First-principles data

Ba4Bi2S [I4/mmm]; DFT (LDA); hole mass (harmonic mean over directions) 0.415 m_e
Se2 Te1 Y2 [C2/m]; DFT-r2SCAN; hole mass (harmonic mean over directions) 0.382 m_e
Ga1 In1 S1 Se1 [Pmn21]; SCAN; hole mass (harmonic mean over directions) 0.434 m_e
Ba2 H3 N3 Sr4 [C2/m]; DFT-PBEsol (remark: doubtful); hole mass (harmonic mean over directions) 1.471 m_e
Al1 In1 S6 Si2 [P312]; HLE17; hole mass (harmonic mean over directions) 2.746 m_e
GeBi2Se4 [R3m]; DFT (LDA) (remark: doubtful: the gap is so narrow that the bands may be inverted); hole mass (harmonic mean over directions) 0.227 m_e
Hf2 S8 Sn1 Ti1 [C2/m], ultrathin sheet, 2 ML; DFT-r2SCAN; hole mass (harmonic mean over directions) 0.353 m_e
Cl3 Co1 [R-3]; r2SCAN+rVV10; hole mass (harmonic mean over directions) 3.340 m_e
GaAl2AsSb2 [I-4m2]; DFT-PBEsol; hole mass (harmonic mean over directions) 0.114 m_e; shear modulus (Hill average) 32.64 GPa; Young's modulus (Hill average) 82.53 GPa; elastic constant C11 109.0 GPa; elastic constant C12 24.27 GPa
Au2 Ca1 S4 Si1 [I222]; mBJ; hole mass (harmonic mean over directions) 0.588 m_e; median energy of the optical transitions 6.611 eV
Ir2Bi2TeS [P21]; DFT-r2SCAN; hole mass (harmonic mean over directions) 0.273 m_e; energy of mixing from IrBiTe and IrBiS in the P213 structure 58.65 meV/atom
Hf2 S1 Se3 [P21/m]; OFR2; hole mass (harmonic mean over directions) 0.288 m_e